crystal, system, method, remark, E_act (adsorbed reactants → TS) [eV], ΔE‡ relative to separated reactants [eV], reverse barrier from the adsorbed products [eV], maximum rise in energy from any state to a later one on the full reaction and desorption profile [eV]
(101)-oriented alpha-cristobalite SiO2 with a silanol number of 4.9 OH/nm2 (all single silanols), "reaction O-H* + Si(OMe)4 + MeNH2 → O-Si(OMe)3* + MeOH + MeNH2 (first ligand exchange), 1.63 nm² supercell", HSE06-D3(BJ)//r2SCAN+rVV10 with a ωB97M-V cluster correction, r2SCAN+rVV10 missed its lab check on barriers, 0.47, -1.39, 0.83, 1.42